First-principles data

We ran rev-vdW-DF2 on an ordered monolayer of the alkyne C20H38 (R-C≡CH → RCC* + ½ H2, R = octadecyl) on pristine (111) facet of Pt (molecules packed at 5 per nm², 1 to a cell) (remark: this kind of calculation missed its lab check) and found that its height of the monolayer's topmost atom above that of the uncoated surface, excluding hydrogen atoms is 21.1 Å. We ran rev-vdW-DF2 on an ordered monolayer of the carboxylic acid C5H10O2 (R-COOH → RCOO* + ½ H2, R = butyl) on clean RuAl(110) (molecules packed at 3.19 per nm², 2 to a cell) (remark: this kind of calculation missed its lab check; r2SCAN+rVV10's magnetism here may be an artefact) and found that its height of the monolayer's topmost atom above that of the uncoated surface, excluding hydrogen atoms is 5.0 Å. We ran rev-vdW-DF2 on an ordered monolayer of the carboxylic acid C19H38O2 (R-COOH → RCOO* + ½ H2, R = octadecyl) on pristine (110) facet of Nb (molecules packed at 4.34 per nm², 1 to a cell) (remark: this kind of calculation missed its lab check; a carboxylate has bent over, and binds through its carbon too) and found that its height of the monolayer's topmost atom above that of the uncoated surface, excluding hydrogen atoms is 20.1 Å. We ran rev-vdW-DF2 on an ordered monolayer of the thiol C12H26S (R-SH → RS* + H*, R = dodecyl, H* on a surface anion) on β-Ga2O3, clean (010) surface (molecules packed at 2.91 per nm², 2 to a cell) (remark: this kind of calculation missed its lab check) and found that its height of the monolayer's topmost atom above that of the uncoated surface, excluding hydrogen atoms is 9.9 Å. We ran rev-vdW-DF2 on an ordered monolayer of the phosphonic acid C11H25O4P (R-PO(OH)2 → RPO3H* + ½ H2, R = 11-hydroxyundecyl) on bare Ag(111) (3.97 molecules per nm², 2 per cell) (remark: this kind of calculation missed its lab check) and found that its height of the monolayer's topmost atom above that of the uncoated surface, excluding hydrogen atoms is 13.6 Å. We ran rev-vdW-DF2 on an ordered monolayer of the phosphonic acid C6H2F5O3P (R-PO(OH)2 → RPO3H* + ½ H2, R = pentafluorophenyl) on pristine (0001) facet of Ru (molecules packed at 3.17 per nm², 2 to a cell) (remark: this kind of calculation missed its lab check) and found that its height of the monolayer's topmost atom above that of the uncoated surface, excluding hydrogen atoms is 8.7 Å. When an ordered monolayer of the phosphonic acid C12H24F3O3P (R-PO(OH)2 → RPO3H* + H*, R = 12,12,12-trifluorododecyl, H* on a surface anion) on bare rutile SnO2(110) (2.33 molecules per nm², 1 per cell) is calculated with rev-vdW-DF2 (remark: this kind of calculation missed its lab check; sensitive to the slab's thickness; protons moved, so the layer isn't quite the equation's product), the height of the monolayer's topmost atom above that of the uncoated surface, excluding hydrogen atoms is 9.4 Å. We ran rev-vdW-DF2 on an ordered monolayer of the amine C4H11N (R-NH2 → RNH2*, R = butyl) on pristine (110) facet of Cu (molecules packed at 3.72 per nm², 1 to a cell) (remark: this kind of calculation missed its lab check) and found that its height of the monolayer's topmost atom above that of the uncoated surface, excluding hydrogen atoms is 5.1 Å. We ran rev-vdW-DF2 on an ordered monolayer of the phosphonic acid C2H7O3P (R-PO(OH)2 → RPO3H* + ½ H2, R = ethyl) on pristine (111) facet of Ir (molecules packed at 3.93 per nm², 1 to a cell) (remark: this kind of calculation missed its lab check) and found that its height of the monolayer's topmost atom above that of the uncoated surface, excluding hydrogen atoms is 4.5 Å. We ran rev-vdW-DF2 on an ordered monolayer of the carboxylic acid C12H22O2 (R-COOH → RCOO* + H*, R = undec-10-enyl, H* on a surface anion) on clean AlN(10-10) (molecules packed at 4.32 per nm², 2 to a cell) (remark: this kind of calculation missed its lab check) and found that its height of the monolayer's topmost atom above that of the uncoated surface, excluding hydrogen atoms is 13.9 Å. When an ordered monolayer of the carboxylic acid C11H5F17O2 (R-COOH → RCOO* + H*, R = 1H,1H,2H,2H-perfluorodecyl, H* on a surface anion) on bare rutile GeO2(110) (2.8 molecules per nm², 1 per cell) is calculated with rev-vdW-DF2 (remark: this kind of calculation missed its lab check; sensitive to the slab's thickness), the height of the monolayer's topmost atom above that of the uncoated surface, excluding hydrogen atoms is 11.0 Å. When an ordered monolayer of the thiol C6HF5S (R-SH → RS* + H*, R = pentafluorophenyl, H* on a surface anion) on adsorbate-free rutile-type TiO2(110) (molecules packed at 2.61 per nm², 1 to a cell) is calculated with rev-vdW-DF2 (remark: this kind of calculation missed its lab check; sensitive to the slab's thickness), the height of the monolayer's topmost atom above that of the uncoated surface, excluding hydrogen atoms is 4.9 Å. When an ordered monolayer of C6H6O (R-OH → RO* + H*, R = phenyl, H* on a surface anion) on bare GaN(10-10) (3.04 molecules per nm², 1 per cell) is calculated with rev-vdW-DF2 (remark: this kind of calculation missed its lab check), the height of the monolayer's topmost atom above that of the uncoated surface, excluding hydrogen atoms is 3.8 Å. We ran rev-vdW-DF2 on an ordered monolayer of the carboxylic acid C5H10O2 (R-COOH → RCOO* + H*, R = butyl, H* on a surface anion) on bare MgO(100) (4.55 molecules per nm², 2 per cell) (remark: this kind of calculation missed its lab check) and found that its height of the monolayer's topmost atom above that of the uncoated surface, excluding hydrogen atoms is 6.7 Å. We ran rev-vdW-DF2 on an ordered monolayer of the carboxylic acid C5H10O2 (R-COOH → RCOO* + ½ H2, R = butyl) on bare CoSi2(111), ending in a Si-Co-Si trilayer (molecules packed at 5.47 per nm², 2 to a cell) (remark: this kind of calculation missed its lab check; includes a rearrangement of the surface) and found that its height of the monolayer's topmost atom above that of the uncoated surface, excluding hydrogen atoms is 6.6 Å. We ran rev-vdW-DF2 on an ordered monolayer of the carboxylic acid C7HF5O2 (R-COOH → RCOO* + H*, R = pentafluorophenyl, H* on a surface anion) on clean wz-ZnO(10-10) surface (molecules packed at 2.39 per nm², 2 to a cell) (remark: this kind of calculation missed its lab check) and found that its height of the monolayer's topmost atom above that of the uncoated surface, excluding hydrogen atoms is 5.0 Å. When an ordered monolayer of the aminosilane C22H49NSi (O-H* + R-SiMe2(NMe2) → O-SiMe2R* + HNMe2, R = octadecyl) on hydroxylated α-Al2O3(1-102) with 4.1 terminal and 4.1 bridging OH per nm² (molecules packed at 2.74 per nm², 2 to a cell) is calculated with rev-vdW-DF2 (remark: this kind of calculation missed its lab check), the height of the monolayer's topmost atom above that of the uncoated surface, excluding hydrogen atoms is 14.4 Å. We ran rev-vdW-DF2 on an ordered monolayer of the alcohol C12H26O (R-OH → RO* + H*, R = dodecyl, H* on a surface anion) on clean RuO2(110) (molecules packed at 3.4 per nm², 2 to a cell) (remark: this kind of calculation missed its lab check; r2SCAN+rVV10's magnetism here may be an artefact; without spin, though the layer may be magnetic) and found that its height of the monolayer's topmost atom above that of the uncoated surface, excluding hydrogen atoms is 9.9 Å. When an ordered monolayer of the carboxylic acid C12H25NO2 (R-COOH → RCOO* + ½ H2, R = 11-aminoundecyl) on bare Au(111) (3.92 molecules per nm², 2 per cell) is calculated with rev-vdW-DF2 (remark: this kind of calculation missed its lab check; without the herringbone reconstruction), the height of the monolayer's topmost atom above that of the uncoated surface, excluding hydrogen atoms is 12.6 Å. When an ordered monolayer of the amine C12H27N (R-NH2 → RNH2*, R = dodecyl) on unmodified ZrO2(001) in the monoclinic phase (molecules packed at 2.48 per nm², 2 to a cell) is calculated with rev-vdW-DF2 (remark: this kind of calculation missed its lab check; includes a rearrangement of the surface), the height of the monolayer's topmost atom above that of the uncoated surface, excluding hydrogen atoms is 8.5 Å. When an ordered monolayer of the carboxylic acid C7H5F9O2 (R-COOH → RCOO* + H*, R = 1H,1H,2H,2H-perfluorohexyl, H* on a surface anion) on unmodified HfO2(001) in the monoclinic phase (molecules packed at 2.53 per nm², 2 to a cell) is calculated with rev-vdW-DF2 (remark: this kind of calculation missed its lab check; includes a rearrangement of the surface), the height of the monolayer's topmost atom above that of the uncoated surface, excluding hydrogen atoms is 7.0 Å. When an ordered monolayer of the amine C12H27N (R-NH2 → RNH2*, R = dodecyl) on bare tetragonal SrTiO3(001), TiO2-ended (molecules packed at 3.3 per nm², 1 to a cell) is calculated with rev-vdW-DF2 (remark: this kind of calculation missed its lab check), the height of the monolayer's topmost atom above that of the uncoated surface, excluding hydrogen atoms is 10.8 Å. We ran rev-vdW-DF2 on an ordered monolayer of the amine C4H11N (R-NH2 → RNH2*, R = butyl) on pristine (0001) facet of Ti (molecules packed at 3.85 per nm², 2 to a cell) (remark: this kind of calculation missed its lab check; r2SCAN+rVV10's magnetism here may be an artefact; without spin, though the layer may be magnetic) and found that its height of the monolayer's topmost atom above that of the uncoated surface, excluding hydrogen atoms is 5.6 Å. When an ordered monolayer of the thiol C11H25NS (R-SH → RS* + ½ H2, R = 11-aminoundecyl) on clean TiN(100) (molecules packed at 3.2 per nm², 2 to a cell) is calculated with rev-vdW-DF2 (remark: this kind of calculation missed its lab check), the height of the monolayer's topmost atom above that of the uncoated surface, excluding hydrogen atoms is 10.2 Å.